Simulation summary

calcium-doped tetragonal Hf0.5Zr0.5O2 (P42/nmc), 3.12% of cation sites, with O vacancies on 1.56% (compensating) plus 3.12% (uncompensated) of O sites, stress-free, one quasi-random Zr16Hf15CaO61 cell / r²SCAN+rVV10 (remark: not checked against measurements) / isotropic aggregate bulk modulus, (KV + KR)/2: 194 GPa / Hill shear modulus, GH: 56 GPa
fcc Cu Σ3(112)[1-10] symmetrical tilt grain boundary with Co solute, substituting for Cu 2.0 Å from the boundary plane, one solute atom per 0.63 nm² / DFT (r2SCAN) (remark: this method missed its lab check) / solute binding energy relative to a substitutional site in bulk Cu, negative if bound: 0.01 eV
monoclinic HfO2 (P21/c) with Y on 6.25% of its metal sites, 1.56% of its O sites vacant as charge compensation and an extra 3.12% vacant without it, stress-free, one quasi-random Hf30Y2O61 cell / DFT (PBEsol) (remark: not checked against measurements; an electronic state is unsure) / total energy relative to the ferroelectric orthorhombic phase (Pca21): -38.6 meV per formula unit
HfCl3 [P63/mcm] / r²SCAN+rVV10//rev-vdW-DF2 (remark: not checked against measurements; has imaginary modes; open d shells are described poorly without a U) / E_form: -2.02 eV/atom [observed: HfCl3 (phase not stated): formation enthalpy = -778 kJ/mol]